First-principles data

The Hf vacancy (V_Hf) in orthorhombic HfO2 [#29] (total magnetic moment 1 μB for q = -3 and 0 μB for q = -4, metastable configuration at q = -4) was studied in HISS + one-dimensional multiphonon theory with HSE06 coupling (remark: one charge is never the lowest (negative U); from an extrapolated curve; other routes probably dominate; such values missed their lab check badly, and real capture can be far faster), where its σ_p(T = 300 K) for direct multiphonon capture of a hole at a defect of charge -4 equals 5.5e-16 cm².